compound & symmetry & functional & net moment [μB/atom] \\
\hline
CsHf20C16Sb8 & P-3m1 & r2SCAN+rVV10 & 0.00 \\